[DFT-PBEsol] Sc3Sb2Bi in P63/mmc, no. 194: E_form = -0.9 eV atom⁻¹
[MS-B86bl] SrCuZnAs2 in I-4m2, no. 119: density of states within about 0.2 eV of the Fermi energy = 0.350 states/eV per atom
[rev-vdW-DF2] NbMo2Se4Te2 in P-6m2, no. 187, uniaxial strain ∥ [11-20]: +0.8%: density of states within about 0.2 eV of the Fermi energy = 0.451 states/eV per atom, spin polarization around the Fermi energy = -5.78 %, largest local spin magnetic moment μ_spin = 0.207 μ_B, strain energy = 0.286 meV/atom, uniaxial normal stress (compression negative) = 0.374 GPa
[vdW-DF2] Rb3CrO8 in I-42m, no. 121: net magnetization = 0.1 μ_B/atom
[AM05] La2SiO5 in C2/c, +3% biaxial strain in the (001) plane: calculated lowest direct band-gap energy E_dir = 4.137 eV
[DFT-r2SCAN] MgLa4Ag2Zn in R-3m, no. 166, uniaxial strain ∥ [0001]: -0.5%: mean atomic volume = 28 Å3/atom
[GFN1-xTB (tight binding)] TiNb3S8 in P-3m1, no. 164 (remark: doubtful: it relaxed to a cell whose proportions differ from the given one's by over 8%): mean atomic volume = 16 Å3/atom
[MS0] Ta2NbW2V4 in C2/m: calculated bandgap = 0.0 eV
[DFT-HSE06] NaCuI6 in P-1, no. 2, in the NaAuI6 lattice: calculated lowest direct band-gap energy E_dir = 0.937 eV, G_Hill = 2.36 GPa, polycrystalline Young's modulus (Hill) = 5.83 GPa, Voigt-Reuss-Hill Poisson ratio ν_VRH = 0.235, polycrystalline longitudinal sound velocity = 1.361 km s⁻¹, transverse wave speed cT in a polycrystalline solid = 0.801 km s⁻¹
[PET-OMat-S (machine-learned potential)] Hf2In2C in R-3m, +3% biaxial strain in the (0001) plane: strain energy = 23.90 meV/atom, average of the two in-plane principal stresses (tension taken as positive) = 6.155 GPa
[DFT-HSE06] MgHgPb2P4 in I-4, no. 82, in the MgHgSn2P4 lattice: calculated bandgap = 0.6 eV
[DFT (LDA)] MnCo2Al4 in R-3m, no. 166: net magnetization = 0.4 μ_B/atom
[DFT-r2SCAN] Nb3W2Mo3 in Immm, no. 71: calculated bandgap = 0.0 eV
[DFT-r2SCAN] Mg2InO4 in I4/mmm, no. 139: E_form = -1.6 eV atom⁻¹
[OFR2] Sc3Ru2Pt in P4/mmm, no. 123 (remark: doubtful: it includes the strain energy of another functional's geometry): E_form = -0.8 eV atom⁻¹
[MEAM (force field)] Co9Cu5 in Amm2, no. 38 (remark: without LO-TO splitting): highest optical phonon frequency at Γ = 263 1/cm
[DFT-r2SCAN] pyrochlore bismuth tin oxide: mean atomic volume = 14 Å3/atom
[HSE06+D3(BJ)] C6Cl4BrNO in P21, no. 4 (remark: doubtful): effective mass of electrons = 8.58 m0
[DFT-PBEsol] Rh5Co in P2/m, no. 10, parallel spins (remark: doubtful): net magnetization = 0.3 μ_B/atom
[PET-OMat-S (machine-learned potential)] Mg2Fe3Ge in R-3m, no. 166: E_form = -0.1 eV atom⁻¹
[DFT-PBEsol] UAsSe in P4/nmm, no. 129: density of states within about 0.2 eV of the Fermi energy = 1.893 states/eV per atom, spin polarization around the Fermi energy = 85.62 %, largest local spin magnetic moment μ_spin = 2.120 μ_B [observed: ordered moment = 1.5 μB (ZrSiS type, for U)]
[PBEsol+SOC] Ta2In3 in P4/m: density of states within about 0.2 eV of the Fermi energy = 0.590 states/eV per atom
[DFT-r2SCAN] Li2SnGeSe4 in Cm, no. 8, in the Li2SnGeS4 lattice: hole effective mass mh* harmonically averaged over directions = 0.444 m0
[DFT (LDA)] ordered Mg0.5Hg0.5Se in P-6m2, no. 187: E_form = -0.6 eV atom⁻¹